Calculated properties

1. formation of Mo(NH)(OH)Cl* and Cl* from Mo(NH)(OH)Cl<sub>2</sub>* on the Mo/N-terminated β-Mo<sub>2</sub>N(001) slab: harmonic transition-state theory on optB88-vdW//rev-vdW-DF2 (remark: the same calculation in rev-vdW-DF2 missed its lab check on barriers; the program warned about an electronic state) log10 of the forward rate constant in s⁻¹ (200 °C) 6.1, log10 of the forward rate constant in s⁻¹ (300 °C) 7.4, log10 of the forward rate constant in s⁻¹ (400 °C) 8.2, log10 of the backward rate constant in s⁻¹ (300 °C, per site at unit coverages) 8.1
2. reaction Al(N(CH3)2)2(acac)* → Al(N(CH3)2)(acac)* + N(CH3)2* on Al-terminated θ-CuAl2(001), acac: acetylacetonate: harmonic transition-state theory on r²SCAN+rVV10//rev-vdW-DF2 (remark: the same calculation in rev-vdW-DF2 missed its lab check on barriers) log10 of the forward rate constant in s⁻¹ (200 °C) -1.6, log10 of the forward rate constant in s⁻¹ (300 °C) 1.1, log10 of the forward rate constant in s⁻¹ (400 °C) 2.9, log10 of the backward rate constant in s⁻¹ (300 °C, per site at unit coverages) 0.6, log10 of the reaction probability per collision from the gas (300 °C) 0.0
3. reaction Ti(N(CH3)2)* + H* → Ti* + HN(CH3)2* on Si/Ti-terminated C54-TiSi2(131) (axes a < b < c): harmonic transition-state theory on rev-vdW-DF2 (remark: this method missed its lab check on barriers) log10 of the forward rate constant in s⁻¹ (200 °C, per site at unit coverages) -1.0, log10 of the forward rate constant in s⁻¹ (300 °C, per site at unit coverages) 1.5, log10 of the forward rate constant in s⁻¹ (400 °C, per site at unit coverages) 3.2, log10 of the backward rate constant in s⁻¹ (300 °C, per site at unit coverages) 6.4
4. the reaction NH* + O* → OH* + N* on Ru(10-15): harmonic transition-state theory on RPBE//rev-vdW-DF2 log10 of the forward rate constant in s⁻¹ (200 °C, per site at unit coverages) 4.5, log10 of the forward rate constant in s⁻¹ (300 °C, per site at unit coverages) 5.9, log10 of the forward rate constant in s⁻¹ (400 °C, per site at unit coverages) 6.9, log10 of the backward rate constant in s⁻¹ (300 °C, per site at unit coverages) 6.4
5. the reaction Rh(hfac)(CO)* → Rh(CO)* + hfac* on Rh(111), hfac: hexafluoroacetylacetonate: harmonic transition-state theory on r²SCAN+rVV10//rev-vdW-DF2 (remark: the same calculation in rev-vdW-DF2 missed its lab check on barriers; the slab's lower magnetic state isn't used) log10 of the forward rate constant in s⁻¹ (200 °C) 6.5, log10 of the forward rate constant in s⁻¹ (300 °C) 7.6, log10 of the forward rate constant in s⁻¹ (400 °C) 8.3, log10 of the backward rate constant in s⁻¹ (300 °C, per site at unit coverages) 8.6
6. bond scission of adsorbed Co(PF<sub>3</sub>)<sub>3</sub> that gives Co(PF<sub>3</sub>)<sub>2</sub>* and PF<sub>3</sub>* on the Si-terminated (111) surface of CoSi<sub>2</sub>: harmonic transition-state theory on rev-vdW-DF2 (remark: this method missed its lab check on barriers; no saddle, as the path falls straight to the products) log10 of the forward rate constant in s⁻¹ (200 °C) 9.6, log10 of the forward rate constant in s⁻¹ (300 °C) 10.1, log10 of the forward rate constant in s⁻¹ (400 °C) 10.4, log10 of the backward rate constant in s⁻¹ (300 °C, per site at unit coverages) 1.0
7. WBr₅* + Si* → WBr₄* + SiBr* on Si-terminated tetragonal WSi₂(112): harmonic transition-state theory on optB88-vdW//rev-vdW-DF2 (remark: the same calculation in rev-vdW-DF2 missed its lab check on barriers; further bonds break past the saddle) log10 of the forward rate constant in s⁻¹ (200 °C, per site at unit coverages) 3.5, log10 of the forward rate constant in s⁻¹ (300 °C, per site at unit coverages) 5.1, log10 of the forward rate constant in s⁻¹ (400 °C, per site at unit coverages) 6.2
8. CH<sub>2</sub>C(C)NC* → CH<sub>2</sub>CC* + CN* on Co/Si-terminated CoSi(100): harmonic transition-state theory on r²SCAN+rVV10//rev-vdW-DF2 (remark: the same calculation in rev-vdW-DF2 missed its lab check on barriers; the slab's lower magnetic state isn't used) log10 of the forward rate constant in s⁻¹ (200 °C) 2.7, log10 of the forward rate constant in s⁻¹ (300 °C) 4.7, log10 of the forward rate constant in s⁻¹ (400 °C) 6.1, log10 of the backward rate constant in s⁻¹ (300 °C, per site at unit coverages) 6.4
9. dissociation of adsorbed CH<sub>3</sub>NCH<sub>2</sub> into adsorbed CH<sub>3</sub>NCH and H on Mo(321): harmonic transition-state theory on RPBE//rev-vdW-DF2 log10 of the forward rate constant in s⁻¹ (200 °C) 9.4, log10 of the forward rate constant in s⁻¹ (300 °C) 10.1, log10 of the forward rate constant in s⁻¹ (400 °C) 10.6, log10 of the backward rate constant in s⁻¹ (300 °C, per site at unit coverages) 5.4, log10 of the reaction probability per collision from the gas (300 °C) 0.0
10. reaction AlH2(Me-amd)* → AlH(Me-amd)* + H* on Ir(111), Me-amd: N,N'-dimethylacetamidinate: harmonic transition-state theory on r²SCAN+rVV10//rev-vdW-DF2 (remark: the same calculation in rev-vdW-DF2 missed its lab check on barriers; a bond is so stretched that an adsorbate may be little more than its pieces) log10 of the forward rate constant in s⁻¹ (200 °C) 12.4, log10 of the forward rate constant in s⁻¹ (300 °C) 12.6, log10 of the forward rate constant in s⁻¹ (400 °C) 12.7, log10 of the backward rate constant in s⁻¹ (300 °C, per site at unit coverages) 12.5
11. *TiF<sub>4</sub> + *H → *TiF<sub>3</sub> + *HF on the mixed N/Ti-terminated TiN(100) surface: harmonic transition-state theory on r²SCAN+rVV10//rev-vdW-DF2 (remark: the same calculation in rev-vdW-DF2 missed its lab check on barriers; freeing the products takes more than this barrier; a reactant or product has no intact minimum) log10 of the forward rate constant in s⁻¹ (200 °C, per site at unit coverages) -14.3, log10 of the forward rate constant in s⁻¹ (300 °C, per site at unit coverages) -9.4, log10 of the forward rate constant in s⁻¹ (400 °C, per site at unit coverages) -6.0
12. the reaction CH3CH2CH2CH* → CH3CH2CH2C* + H* on Al-terminated γ-TiAl(110): harmonic transition-state theory on r²SCAN+rVV10//rev-vdW-DF2 (remark: the same calculation in rev-vdW-DF2 missed its lab check on barriers; the slab's lower magnetic state isn't used) log10 of the forward rate constant in s⁻¹ (200 °C) 9.9, log10 of the forward rate constant in s⁻¹ (300 °C) 10.5, log10 of the forward rate constant in s⁻¹ (400 °C) 11.0, log10 of the backward rate constant in s⁻¹ (300 °C, per site at unit coverages) 5.5